Simulation summary

antipolar orthorhombic (Pbca) HfO2 with Nb on 3.12% of the cation sites and N on 1.56% of the anion sites, stress-free, one quasi-random Hf31NbO63N cell by HSE06 on r2SCAN+rVV10 geometries (remark: not checked against measurements) -> highest filled level relative to the polar Pca21 phase's (aligned at the anions) 0.11 eV, lowest empty level relative to the polar Pca21 phase's (aligned at the anions) 0.15 eV